We ran GGA-PBEsol on GeO₃Zn₂ (No. 186) and found that its volumetric mass density is 5.314 g/cc, its average distance from each atom to its closest neighbor is 1.990 angstrom, its cell parameter a is 3.250 angstrom, its cell length c is 17.18 angstrom and its mean bond length between the Ge site and its 4 nearest neighbours is 2.219 angstrom.
We ran MACE-MPA-0 (machine-learned potential) on Al₂O₆SnSr (No. 155) and found that its lowest zone-centre optic mode frequency (negative when imaginary) is -229.9 cm⁻¹.
We ran LAK on ordered Sc₀.₂₅Ga₀.₇₅N (No. 221) and found that its V/N is 10.2 A^3/atom.
When ordered In₀.₇₅Al₀.₂₅N (No. 12) (ε_[001] = +1%, uniaxial) is calculated with HSE06@PBE, the calculated E_g (direct) is 2.340 eV.
We ran r²SCAN on MnZnSb2O7 (C2) (+0.8% uniaxial strain along [010]) and found that its net magnetic moment μ is 0.45 μ_B/atom.
When MnTe₂Zn (No. 47) is calculated with GGA-PBEsol, the V/N is 22.4 A^3/atom.
We ran PBE+rVV10L on Mo₂NbS₃Se₃ (No. 156) (+0.75% biaxial strain parallel to (0001)) and found that its N(E) within ~0.2 eV of E_F is 0.292 states/eV per atom.
We ran PW91 on B2 titanium nickelide (No. 221) and found that its N(E) within ~0.2 eV of E_F is 1.415 states/eV per atom.
When As₂B₃GaN₂ (No. 25) is calculated with rev-vdW-DF2 (remark: doubtful: the gap is so narrow that the bands may be inverted), the effective mass of electrons is 0.46 m₀.
When Ca₃Cu₂FeO₆ (No. 123) is calculated with GGA-PBEsol, the net magnetic moment μ is 0.27 μ_B/atom.
We ran GGA-PBE on ordered NiGe₀.₅Si₀.₅ (No. 31) (uniaxial ε_[001] = +2.4%, ε_⊥ = 0) and found that its N(E) within ~0.2 eV of E_F is 0.309 states/eV per atom, its energy relative to the unstrained structure is 4.843 meV atom⁻¹ and its uniaxial tensile stress (negative in compression) is 4.790 GPa.
We ran MACE-MPA-0 (machine-learned potential) on Cr₆GaPb (No. 200) and found that its V/N is 13.5 A^3/atom.
We ran PBE+D3(BJ) on WMo3S8 (Imm2) and found that its cell parameter a is 3.150 angstrom, its unit cell dimension b is 24.16 angstrom, its cell length c is 5.456 angstrom, its volumetric mass density is 5.824 g/cc, its average distance from each atom to its closest neighbor is 2.400 angstrom and its smallest first-neighbour distance of molybdenum is 2.399 angstrom.
When CsCl-type InSb (No. 221) is calculated with GGA-PBE, the N(E) within ~0.2 eV of E_F is 0.592 states/eV per atom, the ⟨v_F⟩ is 11.43 10⁵ m/s, the direction-averaged Drude plasma frequency is 9.262 eV and the ρ_0λ averaged over transport directions is 7.197 10⁻¹⁶ Ω m².
When a 2D slab of SSeW (uniaxially strained by +0.75% along a shortest lattice vector) is calculated with HSE (remark: doubtful), the electron affinity (EA) is 3.15 eV.
When GST-124 (GeSb₂Te₄) (No. 166) (-1.2% biaxial strain parallel to (0001)) is calculated with GGA-PBEsol, the cell parameter a is 4.194 angstrom, the cell length c is 39.36 angstrom, the volumetric mass density is 6.868 g/cc, the average distance from each atom to its closest neighbor is 2.970 angstrom, the smallest first-neighbour distance of antimony is 3.010 angstrom and the distance from Sb to its farthest first-shell neighbor is 3.129 angstrom. Experimentally, unstrained GeSb2Te4 (stable, layered, R-3m) has a density of 6.467 g/cm³ (calculated from lattice parameters). Experimentally, unstrained GeSb2Te4 (trigonal, R-3m) has a = 4.25, c = 41 Å.
We ran GGA-PBEsol on nickeline (nickel monoarsenide) (No. 194) (-1.6% biaxial strain parallel to (0001)) and found that its N(E) within ~0.2 eV of E_F is 0.551 states/eV per atom.
We ran GGA-PBEsol on FePt2Cu (Pmmm) (+2% uniaxial strain along [010]) and found that its cell parameter a is 3.539 angstrom, its unit cell dimension b is 3.951 angstrom, its cell length c is 3.877 angstrom, its volumetric mass density is 15.61 g/cc, its average distance from each atom to its closest neighbor is 2.625 angstrom and its smallest first-neighbour distance of iron is 2.625 angstrom. In the lab, unstrained FePt2Cu (tulameenite, P4/mmm) shows a density of 15.62 g/cm³ (calculated from X-ray cell).
When GaAlSb2 (Pmn21) is calculated with GGA-PBEsol, the harmonic average of the effective mass of holes over crystal directions is 0.099 m₀.
When wurtzite gallium monoarsenide (No. 186) (ε_[112̄0] = +3.6%, uniaxial) is calculated with PET-OMAD-S (machine-learned potential), the lowest zone-centre optic mode frequency (negative when imaginary) is 52.99 cm⁻¹.
When Co₂FeMnNi₄ (No. 25) is calculated with GGA-PBE (remark: doubtful: it includes the strain energy of another functional's geometry), the ΔE_f is -0.02 eV/atom.
When Sc2AlN3 (I4/mmm) (+3% uniaxial strain along [110], other dimensions held) is calculated with SevenNet-0+D3(BJ) (machine-learned potential) (remark: without LO-TO splitting), the highest-frequency Γ mode without LO–TO splitting is 708 cm⁻¹.
When ordered Ga₀.₂₅Al₀.₇₅N (No. 8) (-1% biaxial strain parallel to (001)) is calculated with PET-OMAD-S (machine-learned potential), the energy relative to the unstrained structure is 2.458 meV atom⁻¹ and the mean in-plane stress (negative in compression) is -3.743 GPa.
When a sheet of ScSbTe3 is calculated with GGA-PBE, the harmonic average of the effective mass of holes over crystal directions is 0.522 m₀.